* clean cobalt (0001) versus OH-terminated amorphous SiO<sub>2</sub> (4.1 OH/nm²), initial uptake of tetrakis(dimethylamido)molybdenum with no inhibitor, precursor at 10 Pa: transition-state theory on optB88-vdW//r²SCAN+rVV10 (no better than guessing on published processes) (remark: r2SCAN+rVV10 missed its lab check on sticking probabilities; first steps on ideal surfaces, not a film's selectivity; one patch of a glass that a learned potential made; the slab has a lower form; this approach missed its lab check on selectivity; uptake on Co(0001) may be too high; uptake on SiO2 may be too high) lg of the substrate-to-substrate uptake rate ratio, Co(0001) divided by SiO<sub>2</sub>, T = 150 °C 0.0, lg of the substrate-to-substrate uptake rate ratio, Co(0001) divided by SiO<sub>2</sub>, T = 250 °C 0.0, lg of the substrate-to-substrate uptake rate ratio, Co(0001) divided by SiO<sub>2</sub>, T = 350 °C 0.0